First-principles data

D019 lanthanum trialuminide, r2SCAN structure / HSE06 + Boltzmann transport with a constant mean free path (remark: the same calculation in r2SCAN missed its lab check; the mean Hall coefficient's sign depends on the scattering that is assumed; so anisotropic that a polycrystal's value can lie far from the mean) / ordinary weak-field Hall coefficient at 295 K (negative if electron-like) (field along a) 2.06 ×10⁻¹⁰ m³/C / ordinary weak-field Hall coefficient at 295 K (negative if electron-like) (field along c) -8.41 ×10⁻¹⁰ m³/C / ordinary weak-field Hall coefficient at 295 K (negative if electron-like) (averaged over directions) -1.43 ×10⁻¹⁰ m³/C
gas-phase reaction ZnCl(NHEt) → ZnCl(NH2) + C2H4 / r²SCAN-D4//PBE0-D3(BJ) (remark: not checked against measurements) / reaction enthalpy at 298 K 67.1 kJ/mol
β-gallium oxide, nitrogen replacing oxygen adjacent to nitrogen replacing oxygen, charge +1, spin 1/2, on the O site with 3 Ga at a mean 1.87 Å and the O site with 3 Ga at a mean 1.87 Å, about C2h symmetry, nucleus: O with 4 Ga at 1.87 to 2.08 Å, 2.7 Å from the atom with the most spin, mean of 4 alike / DFT-HSE06 (remark: this charge is never the stable one) / isotropic ¹⁷O hyperfine coupling a 2.03 MHz / axial ¹⁷O hyperfine coupling b (A∥ = a + 2b) -3.79 MHz / quadrupole coupling eQVzz/h of ¹⁷O -2.35 MHz / field-gradient asymmetry η 0.37 / net spin on the atom (in its Voronoi cell) 0.019 electrons / net p spin on the atom (in its PAW sphere) 0.016 electrons
an isolated pair of neutral B and La atoms, lowest electronic state found, spin-unrestricted / scalar-relativistic r²SCAN / net number of unpaired spins (2 Å apart) 2
gas-phase reaction MgMeCl → MgCl + Me / PBE0-D3(BJ) / Mg-C distance to the leaving ligand in the reactant 2.066 Å / total Wiberg-Mayer bond order to the leaving ligand 0.57 / relaxed force constant of the bond that breaks 169 N/m / Bader charge on the leaving ligand in the reactant -0.74 e / electronic dissociation energy to unrelaxed fragments 301 kJ/mol
reaction Ru(Me-amd)(CO)2* → Ru(Me-amd)(CO)* + CO* on Ru(10-11), Me-amd: N,N'-dimethylacetamidinate / rev-vdW-DF2 (remark: this method missed its lab check) / activation barrier from the adsorbed reactant 0.39 eV
atomic F adsorbed on fluorinated hexagonal La2O3(0001), with 15.0 F per nm², coverage 0.83 per nm² / r²SCAN+rVV10 (remark: not checked against measurements; one of several forms of this termination; the surface is metastable, as it has a lower form; a bond of the surface opens) / adsorption energy (negative if bound) -3.10 eV / adsorption energy (against half a free F2 molecule) -2.24 eV
HCOOH adsorbed on Mo(110) precovered with 1.7 PhEt per nm², 1.75 nm² cell, PhEt: ethylbenzene / r²SCAN+rVV10//rev-vdW-DF2 (remark: the same calculation in rev-vdW-DF2 missed its lab check on clean surfaces; the search may have missed a lower arrangement of the layer) / adsorption energy (negative if bound) -1.95 eV
amorphous In-Ga-Zn oxide (In:Ga:Zn = 10:1:1), O atom (bonded to 3 In; to 4 In without the defect; 3.33 Å from the defect) at an O vacancy holding one H (charge -1; as H on metal; the missing O was bonded to 3 In; nearest metals In at 2.1 Å, In at 2.2 Å, In at 2.3 Å, In at 2.6 Å and In at 3.6 Å) / LAK on r²SCAN geometries (remark: such values missed their lab check; a learned potential made the glass; it may ionize in a larger cell; metals trap two of the electrons, and in HSE06 such forms are almost never as stable as charge +1) / quadrupole coupling C_Q of ¹⁷O 3.21 MHz
amorphous Ga-Zn-O with Ga:Zn = 1:2, O atom (neighbours Ga at 1.88 Å (which has 4 O), Ga at 1.93 Å (5 O), Zn at 1.97 Å (3 O); 3.16 Å from the defect) at an O vacancy (charge +1; the missing O was bonded to 4 Zn; nearest metals Zn at 1.7 Å, Zn at 1.7 Å, Zn at 2.2 Å, Zn at 3.2 Å and Zn at 3.3 Å) / LAK on r²SCAN geometries (remark: a learned potential made the glass; the structure isn't a minimum in HSE06; this form is never the stable one in HSE06) / net s spin on the atom (in its PAW sphere) 0.005 electrons / net p spin on the atom (in its PAW sphere) 0.038 electrons
O at the Σ13 symmetric tilt grain boundary of fcc Cu with boundary plane (320) and tilt axis [001], one solute atom per 0.69 nm² / DFT-PBEsol (remark: the same calculation in r2SCAN missed its lab check) / segregation energy from an interstitial site in bulk Cu (negative if bound) (most stable site) -1.16 eV
the gas-phase dissociative ionization e⁻ + Cu(hfac)(vtms) → Cu(hfac) + SiMe3(vinyl)⁺ + 2 e⁻, hfac: hexafluoroacetylacetonato, vtms: vinyltrimethylsilane / r²SCAN-D4//ωB97X-D3(BJ) (remark: not checked against measurements) / thermochemical threshold energy at 0 K 11.03 eV
vacuum-separated Hf0.5Zr0.5O2 (110) slab containing 6 cation planes and constructed from the tetragonal structure (space group P42/nmc), indexed on a 3.6 × 3.6 × 5.2 Å cell, Hf and Zr in alternate planes, at +3% biaxial strain, bare, held to its symmetry / r²SCAN+rVV10 (remark: this method missed its lab check; keeps its phase only while its symmetry is held) / change from the bulk in the spacing between cation layers 1 and 2 (counted from the surface, mean of both faces) 1.9 % / change from the bulk in the spacing between cation layers 2 and 3 (counted from the surface, mean of both faces) 1.2 % / change from the bulk in the spacing between cation layers 3 and 4 (counted from the surface, mean of both faces) 0.6 %
boron-doped 4H-SiC (P6_3mc) containing 3.0×10²¹ cm⁻³ of substitutional B_C (6.25% of that sublattice), periodic array of neutral dopants, site beside 4 Si (quasi-cubic), at the undoped r2SCAN lattice, site symmetry 3m, no spin-orbit coupling / DFT-r2SCAN (remark: not checked against measurements; another form is close in energy, and other methods may prefer it; its carriers are neither clearly free nor bound) / shift on doping of the lowest level into which the conduction band edge splits (minority spin) 0.023 eV / spectral weight of the lowest level into which the conduction band edge splits (minority spin) 52 % / shift on doping of the second-lowest level into which the conduction band edge splits (minority spin) 0.341 eV / spectral weight of the second-lowest level into which the conduction band edge splits (minority spin) 42 %
Si (Fd-3m), Nb on Si's site at the Frank partial of vacancy type, Burgers vector 1/3⟨111⟩, line along ⟨110⟩, fault plane (111), core structure: 5/7 ring, with every atom fourfold, one defect per 15.4 Å of line / dielectric-dependent r²SCAN hybrid on r²SCAN geometries (remark: the same calculation in r2SCAN missed its lab check) / binding energy to the dislocation (positive if they attract, charge 0) 2.27 eV
Y2MgCu2 (P4/mbm, tetragonal), r2SCAN structure / LAK + Boltzmann transport with a constant relaxation time (remark: the same calculation in r2SCAN missed its lab check on Hall coefficients for a constant mean free path; the mean Hall coefficient's sign depends on the scattering that is assumed) / ordinary weak-field Hall coefficient at 295 K (negative if electron-like) (field along a) 0.178 ×10⁻¹⁰ m³/C / ordinary weak-field Hall coefficient at 295 K (negative if electron-like) (field along c) 0.780 ×10⁻¹⁰ m³/C / ordinary weak-field Hall coefficient at 295 K (negative if electron-like) (averaged over directions) 0.379 ×10⁻¹⁰ m³/C
gas-phase reaction WOF4(OH2) → WOF4 + H2O / r²SCAN-D4//PBE0-D3(BJ) (remark: this method missed its lab check) / bond dissociation enthalpy at 298 K 70.9 kJ/mol
the gas-phase dissociative electron attachment e⁻ + MoMeCl4 → MoCl4⁻ + CH3 / B2GP-PLYP-D3(BJ)//ωB97X-D3(BJ) (remark: not checked against measurements) / thermochemical threshold energy at 0 K -1.59 eV
amorphous InGaZnO4 with a low mass density of 5.24 g cm⁻³, In atom (bonded to 5 O; 3.74 Å from the defect) at an O vacancy holding one H (charge -1; as H on metal; the missing O was bonded to 2 In, 1 Ga and 1 Zn; nearest metals Zn at 1.8 Å, Ga at 1.9 Å, In at 2.0 Å, In at 2.6 Å and In at 3.8 Å) / LAK on r²SCAN geometries (remark: such values missed their lab check, which had only other elements; a learned potential made the glass; it may ionize in a larger cell; metals trap two of the electrons, and in HSE06 such forms are almost never as stable as charge +1) / quadrupole coupling C_Q of ¹¹⁵In 204 MHz
an O vacancy in amorphous In-Ga-Zn oxide (In:Ga:Zn = 4:2:3), 168-atom sample no. 4, Fermi level at the conduction band minimum, against ½O2 / HSE06 (relaxed in HSE06) (remark: a learned potential made the glass; not checked against measurements) / formation energy at the most stable site (charge +2) 1.95 eV / formation energy at the most stable site (charge 0) 2.52 eV
dissociation of an isolated MoF3Cl2 molecule into MoF3Cl and Cl⁻ upon capture of a free electron / B2GP-PLYP-D3(BJ)//ωB97X-D3(BJ) (remark: not checked against measurements) / thermochemical threshold energy at 0 K -1.00 eV
(31-40) 180° domain wall in wurtzite GaN, an IDB* with a kink every 3½ cells, whose step moves those kinks, at +3% biaxial strain across the polar axis / r²SCAN+rVV10 (remark: not checked against measurements) / wall energy 316.3 mJ/m² / barrier for the whole wall to move one step 123.4 mJ/m² / field that removes the barrier for the whole wall to move at 0 K 23 MV/cm / change in polarization across the wall 246.8 μC/cm²
NHNH adsorbate on an ε-TaN(10-11) slab with N termination / detailed balance with unit sticking on r²SCAN+rVV10//rev-vdW-DF2 (remark: the same calculation in rev-vdW-DF2 missed its lab check on binding energies) / log10 of the desorption rate constant in s⁻¹ (200 °C) -34.0 / log10 of the desorption rate constant in s⁻¹ (300 °C) -25.1 / log10 of the desorption rate constant in s⁻¹ (400 °C) -18.8
SrTiO3 with the perovskite structure, (001) film at +0.5% biaxial strain, space group Ima2, pseudocubic axes a ≤ b / PBEsol on r²SCAN+rVV10 geometries (remark: this method missed its lab check; its symmetry isn't settled) / optical permittivity along a 6.12 / optical permittivity along b 6.12 / optical permittivity along c 6.27